Crystal & System & Functional & Remark & log10 of the uptake rate ratio of Co(0001) to SiO$_{2}$ at 150 °C \\
\hline
clean Co(0001) compared with amorphous SiO$_{2}$ with an OH density of 4.1 nm⁻² & initial uptake of tricarbonyl(trimethylenemethane)ruthenium with no inhibitor, at 10 Pa precursor & transition-state theory on rev-vdW-DF2//r²SCAN+rVV10 (no better than guessing on published processes) & this method missed its lab check on sticking probabilities; first steps on ideal surfaces, not a film's selectivity; one patch of a glass that a learned potential made; the reference surface relaxed to a lower form; the slab has a lower form; this approach missed its lab check on selectivity; uptake on Co(0001) may be too high & 8.7 \\